DFT results

[DFT (PBEsol)] NbHf2CN2 in #156: C33 = 475.5 GPa, C44 = 216.9 GPa, direction-averaged Drude plasma frequency = 6.659 eV, intraband plasma frequency ωp (E ∥ ab) = 7.001 eV, free-carrier plasma energy in the c direction = 5.915 eV, direction-averaged ρλ = 9.030 10⁻¹⁶ Ω m²
[DFT (LDA)] GaBP2 in #160, (0001) biaxial strain, ε = +1%: computed Eg = 0.4 eV
[DFT (PBE)] B2 RuSc in #221, (001) biaxial strain, ε = +1%: DOS within ~0.2 eV of EF = 0.960 states/eV per atom, ⟨vF⟩ = 5.047 10⁵ m/s, E_strained − E_unstrained = 2.624 meV/atom, mean biaxial stress (tension positive) = 2.485 GPa
[DFT (PBEsol)] AlAs: arithmetic mean of the Voigt and Reuss shear moduli = 39.41 GPa, E_VRH = 100.1 GPa, C11 = 107.8 GPa, C12 = 54.61 GPa, C44 = 51.27 GPa, Poisson's ratio νH in the Hill approximation = 0.270; vs measured: shear modulus 44 GPa, Young's modulus 116 GPa, C11 119.3 GPa (zinc blende, 300 K), C12 57.5 GPa (zincblende), C44 57.2 GPa (zinc blende, 300 K), Poisson's ratio 0.27